Calculated properties

crystal & symmetry & system & functional & result \\
\hline
Mg2STe & I-42d & (110) surface, 6.4 Å film & HSE06 & calculated band gap 3.30 eV \\
tetragonal Cl4K2Ni & No. 139 & - & HSE06 & energy of formation -1.71 eV/atom \\